Simulation summary

| Crystal | Case | Theory | Remark | Segregation energy from a substitutional site in bulk WSi2 (negative if bound) (most stable site) [eV] |
|---|---|---|---|---|
| substitutional S on W sites at the (114)[1-10] symmetric tilt grain boundary of C11b-WSi2 | A = 0.82 nm² per solute | DFT-r2SCAN | not checked against measurements; the solute relaxes over 1 Å off that site | -2.27 |